Simulation summary

PET-OMAD-S (machine-learned potential) gives Pb2Ge2S3Se in R-3m a mean atomic volume of 22.8 Å³ per atom.
HSE06 hybrid DFT predicts that Sc2ZnAl in P4/mmm (+1% (110) biaxial strain) has a mean atomic volume of 19.3 Å³ per atom.
MS0 gives Sn7C in P-43m a mean atomic volume of 29.5 Å³ per atom.
DFT-LDA predicts that K4GaBr5 in I4 (+2% (001) biaxial strain) has a mean atomic volume of 32.3 Å³ per atom.